First-principles data

double perovskite BiErBa2O6 / MACE-MPA-0 (machine-learned potential) / formation energy from the elements: -2.59 eV atom⁻¹
MnCoNiCd (F-43m) / HSE06 / formation energy from the elements: -0.06 eV atom⁻¹
monoclinic AlTlS2 (No. 15) / HSE06 (remark: doubtful: it relaxed to a cell whose proportions differ from the given one's by over 8%) / formation energy from the elements: -0.98 eV atom⁻¹
tetragonal ordered TaGe0.5Si1.5 (No. 99) / LDA / formation energy from the elements: -0.42 eV atom⁻¹